| compound | case | theory | remark | Ga 2p3/2 core-level binding energy (CLBE, from the surface's pre-adsorption vacuum level, aligned to one measured peak) [eV] |
|---|---|---|---|---|
| hydroxylated α-cristobalite SiO2(101) (single silanols, 4.9 OH/nm²) | Ga atom (in C4H10GaO3; bonded to 2 C, and to O of the surface) of the adsorbed product of the step O-GaEt2* + O3 → O-GaEt(CH2CH2-OOOH)* (earlier: GaEt3 binds at O-H and loses Et as C2H6), coverage 0.61 per nm² | HSE06 ΔSCF on r²SCAN+rVV10 geometries | its lab check passed, but had no case like this; its calibration, in a metal, may not carry over; the product may have lower forms | 1122.95 |